Calculated properties

LuCuO2 (R-3m) / DFT (r2SCAN) / formation energy per atom -2.58 eV/atom